Simulation summary

Rb₂DyHoTe₄ [P2/m] by r2SCAN+rVV10 => m_e* (DOS) 1.2 m₀, conduction-band effective DOS at 300 K 3.5e+19 cm^-3, CB1–CB2 separation 0.00 eV, hole effective mass m_p* 0.51 m₀, density of states effective mass of holes 1.0 m₀, effective valence band density of states (300 K) 2.7e+19 cm^-3
RbLaPdO₃ [C2/m] by r2SCAN => m_e* (DOS) 1.7 m₀, conduction-band effective DOS at 300 K 5.8e+19 cm^-3, CB1–CB2 separation 0.11 eV, hole effective mass m_p* 3.3 m₀, density of states effective mass of holes 6.7 m₀, effective valence band density of states (300 K) 4.3e+20 cm^-3
Ca2MnSb2 [Cmc21] by r2SCAN+rVV10 => m_e* (DOS) 0.53 m₀, conduction-band effective DOS at 300 K 9.7e+18 cm^-3, splitting between the lowest CB and the next like-spin CB 0.41 eV, hole effective mass m_p* 0.87 m₀, density of states effective mass of holes 1.4 m₀, effective valence band density of states (300 K) 4.1e+19 cm^-3
ZnNbF₆ [P-1] by r2SCAN => m_e* (DOS) 3.8 m₀, conduction-band effective DOS at 300 K 1.9e+20 cm^-3, splitting between the lowest CB and the next like-spin CB 0.04 eV, energy of the opposite-spin conduction band minimum above the CBM 0.48 eV, hole effective mass m_p* 12 m₀, density of states effective mass of holes 9.2 m₀
K2LiAgF6 [Fm-3m] by r2SCAN => m_e* (DOS) 4.9 m₀, conduction-band effective DOS at 300 K 2.7e+20 cm^-3, splitting between the lowest CB and the next like-spin CB 0.09 eV, hole effective mass m_p* 3.0 m₀, density of states effective mass of holes 4.6 m₀, effective valence band density of states (300 K) 2.5e+20 cm^-3
C₁₃H₁₃BrN₂O₅ [P2₁] by r2SCAN+rVV10 => m_e* (DOS) 24 m₀, conduction-band effective DOS at 300 K 3e+21 cm^-3, CB1–CB2 separation 0.00 eV, hole effective mass m_p* 12 m₀, density of states effective mass of holes 11 m₀, effective valence band density of states (300 K) 9.3e+20 cm^-3
RbNaFeCl₄ [P2₁] by r2SCAN+U+rVV10 => m_e* (DOS) 14 m₀, conduction-band effective DOS at 300 K 1.3e+21 cm^-3, splitting between the lowest CB and the next like-spin CB 0.19 eV, density of states effective mass of holes 25 m₀, effective valence band density of states (300 K) 3.2e+21 cm^-3, spacing between the uppermost valence band and the next one of like spin 0.82 eV
PtS₂O₆F₂ [P-3] by r2SCAN+rVV10 => m_e* (DOS) 23 m₀, conduction-band effective DOS at 300 K 2.8e+21 cm^-3, splitting between the lowest CB and the next like-spin CB 0.00 eV, energy of the opposite-spin conduction band minimum above the CBM 1.42 eV, hole effective mass m_p* 4.0 m₀, density of states effective mass of holes 6.8 m₀
C12H8CoN4 [C2/c] by r2SCAN+rVV10 => m_e* (DOS) 9.1 m₀, conduction-band effective DOS at 300 K 6.8e+20 cm^-3, splitting between the lowest CB and the next like-spin CB 0.14 eV, hole effective mass m_p* 2.4 m₀, density of states effective mass of holes 4.0 m₀, effective valence band density of states (300 K) 2e+20 cm^-3
KSmSeS [R3m] by r2SCAN+rVV10 => m_e* (DOS) 1.4 m₀, conduction-band effective DOS at 300 K 4e+19 cm^-3, CB1–CB2 separation 2.39 eV, hole effective mass m_p* 0.81 m₀, density of states effective mass of holes 1.6 m₀, effective valence band density of states (300 K) 4.9e+19 cm^-3
NbAsO₄ [Pnna] by r2SCAN => m_e* (DOS) 2.0 m₀, conduction-band effective DOS at 300 K 7.2e+19 cm^-3, CB1–CB2 separation 0.00 eV, hole effective mass m_p* 3.0 m₀, density of states effective mass of holes 5.2 m₀, effective valence band density of states (300 K) 2.9e+20 cm^-3
C₁₈H₄₂O₂OsP₂ [P-1] by r2SCAN+rVV10 => m_e* (DOS) 20 m₀, conduction-band effective DOS at 300 K 2.3e+21 cm^-3, CB1–CB2 separation 0.50 eV, density of states effective mass of holes 20 m₀, effective valence band density of states (300 K) 2.3e+21 cm^-3, energy separation between the two highest valence bands 0.55 eV